Simulation summary

AM05 predicts that YIrAsO (P4/nmm) has a DOS within ~0.4 eV of E_F of 0.313 states/eV per atom.
HSE06 predicts that a (010) film of TaW2Mo (about 11 Å thick (on the ordered crystal's own axes)) has a DOS within ~0.2 eV of E_F of 0.481 states/eV per atom.
HSE06 gives Ta5Pd (No. 2) a volume per atom of 17.5 Å3/atom.
HSE06 gives strontium-site rhenium in cubic perovskite strontium titanate (1 in 8) (remark: doubtful: the cell's symmetry or starting geometry may have kept it from a lower structure) an energy of substitution of 10.19 eV.
LDA gives a (100)-oriented surface of InAlPAs (No. 25) (10.2 Å film) (remark: doubtful: it includes the strain energy of another functional's geometry) a surface energy per unit area of 0.88 J m⁻².
r2SCAN+rVV10 gives a (110)-oriented surface of Co2ZnSi (No. 123) (3.8 Å film) a DOS within ~0.2 eV of E_F of 1.175 states/eV per atom.
r2SCAN+SOC predicts that a 2D slab of TaSn3S6Se2 (remark: doubtful) has an E_vac − E_F of 5.46 eV.
PBEsol gives sulfur-site phosphorus (6-fold site) in RbKAu2S2 (No. 38) (1 in 8) an energy of substitution of 1.64 eV.
LDA gives Ni9Sn2Sb (No. 123) a DOS within ~0.4 eV of E_F of 0.597 states/eV per atom.
PBEsol gives cadmium-site gallium in CdHg3STe3 (No. 160) (1 in 4) an energy of substitution of 0.47 eV.
rVV10 gives TaW3S4Se4 (No. 8) a DOS within ~0.4 eV of E_F of 0.296 states/eV per atom.
PBEsol gives a (111)-oriented surface of Cs2PoI6 (No. 225) (20.3 Å film) a valence band maximum below the vacuum level of 5.72 eV.
HISS predicts that a (110)-oriented surface of K3BAs2 (No. 15) (6.3 Å film) has a valence band maximum below the vacuum level of 3.40 eV.
r²SCAN predicts that silicon-site tungsten (site 4 of 5) in 15R-silicon carbide (1 in 35) (remark: doubtful) has a highest spin moment of any atom of 0.901 Bohr magnetons.
PBEsol predicts that Ba2MgGa2As4 (No. 12) has a volume per atom of 25.1 Å3/atom.
r²SCAN predicts that a neutral yttrium-site vacancy (site 3 of 3) in La2Y3LuO9 (No. 156) (45-atom cell, from the pure elements) has an energy of formation of 13.68 eV.
EAM (force field) gives Ti6Ta2Mo (No. 147) (remark: doubtful; without LO-TO splitting) a maximum zone-center phonon frequency (no LO-TO splitting) of 283 1/cm.
LDA predicts that a 2D slab of Ga2SeS (No. 31) (1 layer) has a computed bandgap energy of 2.14 eV.
PBEsol+D3(BJ) gives gallium-site boron (next to 1 P and 3 Sb) in Ga4Al2P3Sb3 (No. 6) (1 in 8) (remark: doubtful: it includes the strain energy of another functional's geometry) an energy of substitution of 0.89 eV.
LDA predicts that a (11-20)-oriented surface of CsO3Br (No. 160) (16.1 Å film) has a valence band maximum below the vacuum level of 6.75 eV.
PBEsol predicts that Sc5SbAs3S (No. 44) has a formation energy from the elements of -1.42 eV/atom.
HSE06 gives Ag4Al3 (No. 8) a volume per atom of 17.0 Å3/atom.
r²SCAN gives a neutral Ti-on-Zr antisite (site 1 of 2) in Zr2TiRuN4 (P21/m) (32-atom cell, from the pure elements) an energy of formation of 0.05 eV.
PBEsol predicts that Sr8N4O (No. 216) has a bulk modulus B of 45 GPa.
HSE06 gives a (10-11)-oriented surface of Nb6Cr7 (No. 166) (4.2 Å film) a computed bandgap energy of 0.00 eV.
r²SCAN predicts that La2Pt3Sn (No. 194) has a unit-cell edge length a of 4.538 Å and a lattice parameter c of 16.36 Å.
PBEsol predicts that vanadium-site tantalum (6-fold site) in Ti2V3C4 (No. 12) (1 in 9) has a unit-cell edge length a of 9.807 Å, a unit-cell parameter b of 2.958 Å, a lattice parameter c of 7.255 Å, an average distance from the dopant site to its 6 nearest neighbors of 2.157 Å and a ΔV_atom/V_atom of 2.141 %.
HSE06 gives silicon-site niobium in TaSi2 (tantalum disilicide) (No. 151) (1 in 18) (remark: doubtful: it includes the strain energy of another functional's geometry) an energy of substitution of 2.02 eV.
r2SCAN+rVV10 gives Ca2NiZn7 (No. 21) (remark: doubtful) a DOS within ~0.4 eV of E_F of 0.422 states/eV per atom.
r²SCAN gives strontium-site potassium (next to 5 F and 4 O) in Sr2MnO3F (No. 129) (25% K) (remark: not the ground state) a unit-cell edge length a of 3.846 Å, a lattice parameter c of 12.87 Å, an average distance from the dopant site to its 9 nearest neighbors of 2.736 Å and a ΔV_atom/V_atom of -1.547 %.
N12-SX predicts that the (11-20) surface of CsHgTlCl6 (P312) (3.4 Å film) has a computed bandgap energy of 4.26 eV.
HSE06 predicts that Na2B2Se7 (No. 2) has a unit-cell edge length a of 6.823 Å, a unit-cell parameter b of 8.236 Å and a lattice parameter c of 11.10 Å.